With PBEsol, we obtain for Pca21-phase HfO2 doped with 12.5% Y and 6.25% Ce (cation-site basis) and containing 3.12% compensating O vacancies (O-site basis) (cell and ions relaxed to zero stress, single Hf26Y4Ce2O62 SQS cell) (remark: the polar phase is strongly distorted) a lattice parameter a of 5.219 angstrom, a unit-cell dimension along the b axis of 5.105 angstrom and a unit-cell dimension along the c axis of 5.115 angstrom.
Calculations on a C atom (bonded to 4 F) of gaseous carbon tetrafluoride (CF4) (molecule in vacuo) with r²SCAN+rVV10 yield an internuclear distance of the carbon-fluorine bond of 1.32 angstrom.
With transition-state theory on optB88-vdW//r²SCAN+rVV10, we obtain for the reaction BuSH → C4H9S* + H* (by C-H scission; BuSH = butanethiol) on clean Ir(111) surface (10 Pa gas pressure, 1.02 nm² cell) (remark: r2SCAN+rVV10 missed its lab check on sticking probabilities; with estimated vibrations) a log10 of the forward rate constant from the adsorbed state (s⁻¹) at 250 °C of 5.5.
With r²SCAN+rVV10, we obtain for an inhibitor layer of hexamethyldisilazane (bound by SiMe3(NHSiMe3) → Si2C6H18N* + ½ H2) on TiN (100), bare (inhibitor coverage 0.6 nm⁻² (molecules), 1.78 nm² cell) (remark: its electronic state is in doubt) a work function of 2.94 eV.
With PBEsol, we obtain for the Σ39 (752)[-111] symmetric tilt grain boundary in CsCl-type RhAl (remark: not checked against measurements) a work of separation of 3.07 J m⁻².
With transition-state theory on HSE06-D3(BJ)//r²SCAN+rVV10, we obtain for the reaction [C7H5O2]* + MoO2Cl2 → Cl* + [C7H5O2]MoO2Cl at a full inhibitor layer of benzoic acid (bound by PhCOOH + NH2* → C7H5O2* + NH3; 4.3 per nm²) on amorphous Si3N4, surface groups: 4.3 NH2/nm² + 4.3 NH/nm² (10 Pa gas pressure, 1.16 nm² cell) (remark: not checked against measurements; a higher saddle may lie on the way; its edge-sharing tetrahedra may be unusually reactive; one patch of a glass that a learned potential made; the slab has a lower form; with estimated vibrations) a log10 of the forward rate constant from the adsorbed state (s⁻¹) at 400 °C of -8.8.
Calculations on a two-atom system of uncharged B and Cr in free space (lowest-energy state found, with respect to the isolated atoms) with scalar-relativistic CCSD(T) (remark: not checked against measurements) yield a potential energy of interaction with the atoms 1.4 Å apart of 1.522 eV, a potential energy of interaction with the atoms 1.5 Å apart of 0.460 eV and a potential energy of interaction with the atoms 1.6 Å apart of -0.117 eV.
With r²SCAN on r²SCAN+rVV10 geometries, we obtain for a Cl atom (bonded to Zr, and to Hf of the surface; Cl-Zr 2.66 Å, Cl-surface Hf 2.68 Å) of intact adsorbed ZrCl4 on am-HfO2 with a surface OH concentration of 6.7 per nm² (at a coverage of 0.84/nm²) (remark: one small patch, and a learned potential made the glass; a bond of the surface opens) a ground-state Bader charge of Cl of -0.71 e, an atoms-in-molecules (AIM) charge on Cl with the core vacancy present and its charge counted of 0.02 e and a gain in QTAIM electron population of the adsorbate due to the core hole (exaggerates the charge transfer) of 0.24.
Calculations on a Si dangling bond (backed by three Si) near the interface of HfO2/SiO2 on Si(001) (model 2) (0.8 Å into the Si from interface 1, the upper (001) face of Si against SiO2, Fermi level at the VBM of Si, against H2 molecules) with r2SCAN (remark: one site in one model; not checked against measurements) yield a formation energy of the defect in charge state +1 relative to the same site passivated by hydrogen of 1.20 eV, a formation energy of the defect in charge state 0 relative to the same site passivated by hydrogen of 1.13 eV and a formation energy of the defect in charge state -1 relative to the same site passivated by hydrogen of 1.68 eV.
Calculations on a Ga atom (bonded to 5 O; to 4 O without the defect; 3.84 Å from the defect) at an O vacancy holding one H (charge -1; as H on metal; the missing O was bonded to 1 In and 2 Ga; nearest metals Ga at 1.7 Å, Ga at 1.8 Å, In at 2.5 Å, Ga at 3.4 Å and Zn at 3.4 Å) in a-InGaZnO4 (cooling rate 270 K/ps) with r2SCAN (remark: not checked against measurements; a learned potential made the glass; metals trap two of the electrons, and in HSE06 such forms are almost never as stable as charge +1; includes a lasting rearrangement of the glass; without the cell's charged background, about 0.2 eV higher per unit of positive charge; with the core hole its sign may differ) yield an initial-state contribution to the Ga 1s binding energy shift from the average over Ga atoms in the defect-free film of 0.15 eV and a Ga 1s binding energy shift in the initial-state approximation, relative to the same atom without the defect of -0.26 eV.
With PBEsol, we obtain for polar orthorhombic (Pca21) Hf0.5Zr0.5O2 with Si on 6.25% of the cation sites ((001) thin film under -2% epitaxial strain, equal biaxial, one Hf15Zr15Si2O64 SQS supercell, single-domain, Cartesian 1 along the longest lattice vector of the polar cell, 3 along +P with fluorite as the zero of polarization) (remark: not checked against measurements) an e33 of -1.41 C/m2, an e31 of -2.15 C/m2, an e32 of -2.29 C/m2, an e15 of -0.35 C/m2 and an e24 of 0.96 C/m2.
With PBEsol, we obtain for tetragonal P42/nmc ZrO2 co-doped with Ta on 12.5% of cation sites and N on 6.25% of anion sites (cell and ions relaxed to zero stress, single Zr28Ta4O60N4 SQS cell) (remark: the same calculation in r2SCAN+rVV10 missed its lab check) a total energy relative to the ferroelectric orthorhombic phase (Pca21) of 38.8 meV per formula unit.
With B3LYP-D4/C-PCM with no outer waters, we obtain for the [Si(OH)4] species in an aqueous medium (tetrahedral, spin multiplicity 1) a highest harmonic frequency of 3815 cm-1.
Calculations on an m-Hf0.5Zr0.5O2 (-111) slab in vacuum (P21/c, 5 cation layers) (cations ordered in alternating Hf and Zr planes, 1 HCl per surface, in-plane cell area 44 Å²) with r²SCAN+rVV10 (remark: not checked against measurements) yield a cation Bader charge averaged over cation layer 1 on both sides (layer 1 = outermost) of 2.65 e, a cation Bader charge averaged over cation layer 2 on both sides (layer 1 = outermost) of 2.67 e and a cation Bader charge averaged over cation layer 3 on both sides (layer 1 = outermost) of 2.66 e.
Calculations on a Si atom (bonded to 4 N) of gaseous tetrakis(isocyanato)silane (Si(NCO)4) (molecule in vacuo) with PBEsol ΔSCF on r²SCAN+rVV10 geometries yield a Si 2p3/2 BE (vs. E_vac, one-point calibration to experiment) of 109.56 eV and a Si 2p3/2 chemical shift referenced to the silicon atom bonded to 4 H in the free SiH4 molecule of 2.46 eV.
With ωB97M-V//ωB97X-D3(BJ), we obtain for the gas-phase dissociative electron attachment e⁻ + TiMe2 → TiMe + CH3⁻ (remark: not checked against measurements) a 0 K thermochemical threshold energy of 2.66 eV.
Calculations on an In atom (bonded to 5 O and 1 H; to 6 O without the defect; 1.92 Å from the defect) at an O vacancy holding one H (charge +1; as H on metal; the missing O was bonded to 1 In and 3 Ga; nearest metals Ga at 1.8 Å, In at 2.0 Å, Ga at 2.5 Å, Ga at 2.7 Å and Ga at 3.0 Å) in non-crystalline In-Ga oxide of metal composition In:Ga = 1:1 with r2SCAN (remark: not checked against measurements; a learned potential made the glass; without the cell's charged background, about 0.2 eV higher per unit of positive charge; with the core hole its sign may differ) yield an initial-state contribution to the In 1s binding energy shift from the average over In atoms in the defect-free film of 0.40 eV and an In 1s binding energy shift in the initial-state approximation, relative to the same atom without the defect of 0.23 eV.
Calculations on aqueous-phase scission of the boron–nitrogen bond in B(OH)2-NHSiH3 (a molecular model for SiBN) by the OH⁻ ion (1 M etchant, 3 more waters treated explicitly, associative channel) with ωB97M-V/SMD//B3LYP-D4 (remark: this method missed its lab check) yield a Gibbs free energy of association of the separated reactants into the reactant complex at 25 °C of 1.5 kJ/mol, a Gibbs free energy difference ΔG at 25 °C of transition state 1 (B-O formation accompanied by H transfer) with respect to the sum of the isolated reactants of 58.0 kJ/mol, a Gibbs free energy of the first intermediate (adduct) relative to the separated reactants at 25 °C of 13.7 kJ/mol, a Gibbs free energy of the second transition state (H transfer) relative to the separated reactants at 25 °C of 34.9 kJ/mol, a Gibbs free energy change from the separated reactants to the second intermediate, an adduct, at 25 °C of 32.4 kJ/mol and a Gibbs energy ΔG of the B–N bond-breaking transition state TS3 at 25 °C referenced to infinitely separated reactants of 33.7 kJ/mol.
Calculations on the aqueous cleavage of the Si-F bond of Si(OH)3-F by water (helped by F⁻) (1 M etchant, 3 more waters treated explicitly, associative channel) with PBE0-D3(BJ)/SMD//B3LYP-D4 (remark: this method missed its lab check) yield a Gibbs free energy barrier at 25 °C (largest rise from the reactants or any preceding minimum) of 60.0 kJ/mol and a common logarithm of the transition-state theory (TST) rate per bond per second in 1 molar etchant at 25 °C of 2.3.
Calculations on a Si vacancy near the interface of pseudomorphic Si0.5Ge0.5 on Si(001) (0.7 Å into the Si0.5Ge0.5 from interface 1, at a site bonded to 2 Ge + 2 Si) with r2SCAN (remark: one site in one model; the same calculation in HSE06 missed its lab check) yield a thermodynamic charge transition level ε(0/-1) referenced to the Si0.5Ge0.5 valence band maximum of 0.06 eV and a thermodynamic charge transition level ε(-1/-2) referenced to the Si0.5Ge0.5 valence band maximum of 0.34 eV.
With RPBE//r²SCAN+rVV10, we obtain for the reaction C3H8(g) → CH(CH3)2* + H* (dissociative adsorption) at two neighbouring atoms of a step's edge (bare Si and bare Si) on bilayer-stepped 4H-SiC(000-1), otherwise H-saturated (slab model with a 2.62 nm² lateral cell) (remark: r2SCAN+rVV10 missed its lab check on barriers; a spin crossing wasn't calculated) an activation energy of the reverse reaction of 2.86 eV.
With r²SCAN+rVV10, we obtain for SiMe4 adsorbed on bare Ge(100), with buckled dimers (p(2×2)) (intact molecule, surface coverage 0.78 nm^-2) (remark: this method missed its lab check) an adsorption energy (negative if bound) of -0.47 eV.
Calculations on the aqueous equilibrium [WOF4(OH)]⁻ + HF ⇌ [WOF5]⁻ + H2O with PBE0-D3(BJ)/SMD//B3LYP-D4 with 12 explicit outer waters (remark: not checked against measurements, and ωB97M-V/SMD's mean absolute error on binding constants is 1.8 log units) yield a log Keq at 25 °C of -0.6.
Calculations on a surface W atom (bonded to 10 W, and to Ti of the adsorbate; 0.1 Å below the adsorbate-free surface's top heavy atom; W-W 2.66 to 3.27 Å, W-adsorbate Ti 2.55 Å) beside the adsorbed product of the step Ti(NMe2)4 → Ti(NMe2)3* + NMe2* on bare W(110) (coverage 0.88 per nm²) with RPBE ΔSCF on r²SCAN+rVV10 geometries (remark: its lab check passed, but had no case like this; the product may have lower forms) yield an EB(W 4f7/2) (EF = 0, calibrated to one experimental line) of 30.76 eV and a W 4f7/2 binding energy shift relative to the substrate peak of -0.63 eV.